Calculated properties

Formula & Symmetry & Method & Volume [Å³/atom] \\
\hline
YRe2SiC & #63 & PET-OMat-S (machine-learned potential) & 16 \\
Au3PS3 & #161 & PBEsol & 20 \\